{"compound": "amorphous GeSe network", "system": "reaction Ge-Ge + H2S → Ge-SH + H-Ge of one molecule with one Ge-Ge bond, at one 2.6 Å bond picked for a low transition state, with the attacked Ge bonded to 2 Se and 1 Ge, and the leaving Ge to 2 Se and 2 Ge at angles of 103°, 110° and 127° to the bond, in the product", "method": "r²SCAN+rVV10", "remark": "a learned potential made the glass; other bonds change too", "distance of the leaving Ge from the Ge under attack [Å]": 3.20, "distance between the attacked Ge and the S of the molecule [Å]": 2.34, "separation between the incoming molecule's S and the transferred H [Å]": 2.94, "r(leaving Ge···transferred H) [Å]": 1.54}